Simulation summary

r2SCAN+rVV10 predicts that one N2 molecule in Al3O3N in the amorphous state (solute at rest in its lowest-energy site in one amorphous cell, centred 2.15 Å from the nearest atom of the solute-free host, minimum solute–host separation r(N–Al) = 2.36 Å) (remark: a learned potential made the glass; for the intact gas, which may also react with the glass) has a QTAIM charge of the molecule of -0.19 e, an intramolecular bond distance of 1.115 Å, a greatest distance moved by any atom of the glass of 0.31 Å and a distortion energy of the glass matrix of 0.46 eV. r2SCAN+rVV10 predicts that one HCl molecule in hydrogenated amorphous silicon carbide (a-SiC:H, 42 at.% H, Si40C44H60 cell) (at one cell's bottleneck, in a ring of 9 Si and 9 C atoms, centred 1.63 Å from the nearest atom of the undisturbed glass, closest contact H to H 1.46 Å, at the transition state) (remark: the glass is a bond-switching model; for the intact gas, which may also react with the glass) has a QTAIM charge of the molecule of -0.07 e, an intramolecular bond distance of 1.317 Å, a greatest distance moved by any atom of the glass of 1.24 Å and a distortion energy of the glass matrix of 1.42 eV. r2SCAN+rVV10 gives one Cl2 molecule in SiO2 glass of ordinary density modelled by the bond-switching method (at one cell's bottleneck, in a ring of 8 Si and 8 O atoms, centred 2.08 Å from the nearest atom of the undisturbed glass, closest contact Cl to O 2.68 Å, at the transition state) (remark: the glass is a bond-switching model) a QTAIM charge of the molecule of 0.02 e, an intramolecular bond distance of 1.979 Å, a greatest distance moved by any atom of the glass of 0.64 Å and a distortion energy of the glass matrix of 0.97 eV. r2SCAN+rVV10 gives one H2 molecule in GeO2 in the amorphous state (solute at rest in its lowest-energy site in one amorphous cell, centred 2.91 Å from the nearest atom of the solute-free host, minimum solute–host separation r(H–O) = 2.69 Å) (remark: a learned potential made the glass) a QTAIM charge of the molecule of 0.01 e, an intramolecular bond distance of 0.747 Å, a greatest distance moved by any atom of the glass of 0.06 Å and a distortion energy of the glass matrix of 0.01 eV. r2SCAN+rVV10 gives one H2 molecule in amorphous GeSe (at one cell's bottleneck, in a ring of 9 Ge and 4 Se atoms, centred 1.89 Å from the nearest atom of the undisturbed glass, closest contact H to Ge 2.56 Å, at the transition state) (remark: a learned potential made the glass; a lower path may be missing) a QTAIM charge of the molecule of -0.05 e, an intramolecular bond distance of 0.748 Å, a greatest distance moved by any atom of the glass of 0.70 Å and a distortion energy of the glass matrix of 0.38 eV. r2SCAN+rVV10 gives one triplet O2 molecule in GeS2 in the amorphous state (solute at rest in its lowest-energy site in one amorphous cell, centred 3.28 Å from the nearest atom of the solute-free host, minimum solute–host separation r(O–S) = 3.15 Å) (remark: a learned potential made the glass; the search can miss sites where the gas takes an electron or reacts) a QTAIM charge of the molecule of -0.04 e, an integrated spin density on the molecule divided by the free-molecule value of 0.99, an intramolecular bond distance of 1.225 Å, a greatest distance moved by any atom of the glass of 0.05 Å and a distortion energy of the glass matrix of 0.00 eV. r2SCAN+rVV10 gives one HF molecule in SiOₓ glass (x = 1.5, simulated as Si44O66) (at one cell's bottleneck, in a ring of 8 Si and 7 O atoms, centred 1.81 Å from the nearest atom of the undisturbed glass, closest contact H to O 1.68 Å, at the transition state) (remark: the glass is a bond-switching model) a QTAIM charge of the molecule of -0.04 e, an intramolecular bond distance of 0.955 Å, a greatest distance moved by any atom of the glass of 0.74 Å and a distortion energy of the glass matrix of 0.62 eV. r2SCAN+rVV10 gives one triplet O2 molecule in amorphous Ga2O3 (at one cell's bottleneck, in a ring of 5 Ga and 5 O atoms, centred 1.44 Å from the nearest atom of the undisturbed glass, closest contact O to Ga 2.17 Å, at the transition state) (remark: a learned potential made the glass; bonds of the glass change; the search can miss sites where the gas takes an electron or reacts; the gas is partly an ion, which semilocal DFT favours) a QTAIM charge of the molecule of -0.35 e, an integrated spin density on the molecule divided by the free-molecule value of 0.81, an intramolecular bond distance of 1.273 Å, a greatest distance moved by any atom of the glass of 1.21 Å and a distortion energy of the glass matrix of 1.88 eV. r2SCAN+rVV10 gives one H2O molecule in TiSi2O6 in the amorphous state (at one cell's bottleneck, in a ring of 4 Ti, 5 Si and 9 O atoms, centred 1.92 Å from the nearest atom of the undisturbed glass, closest contact H to O 2.21 Å, at the transition state) (remark: a learned potential made the glass; a lower path may be missing) a QTAIM charge of the molecule of 0.02 e, a length of the molecule's longest bond of 0.974 Å, a greatest distance moved by any atom of the glass of 0.62 Å and a distortion energy of the glass matrix of 0.68 eV. r2SCAN+rVV10 predicts that one NO molecule in a-SiO2 (1 OH per 6 Si, Si36O75H6 supercell) (transition-state structure in one cell's limiting constriction, whose centre lies 1.18 Å from the nearest atom of the undistorted network, shortest contact 2.03 Å from guest O to host H) (remark: the glass is a bond-switching model; the search can miss sites where the gas takes an electron or reacts; what the saddle joins is unconfirmed; the top is approximate, as no saddle converged) has a QTAIM charge of the molecule of -0.04 e, an integrated spin density on the molecule divided by the free-molecule value of 0.97, an intramolecular bond distance of 1.171 Å, a greatest distance moved by any atom of the glass of 2.95 Å and a distortion energy of the glass matrix of 0.64 eV. r2SCAN+rVV10 gives one N2 molecule in Y2O3 in the amorphous state (at one cell's bottleneck, in a ring of 4 Y and 4 O atoms, centred 1.4 Å from the nearest atom of the undisturbed glass, closest contact N to O 2.30 Å, at the transition state) (remark: a learned potential made the glass; bonds of the glass change; one of the path's saddles is unconfirmed, so the barrier may be too low; a lower path may be missing) a QTAIM charge of the molecule of -0.25 e, an intramolecular bond distance of 1.131 Å, a greatest distance moved by any atom of the glass of 1.10 Å and a distortion energy of the glass matrix of 1.86 eV.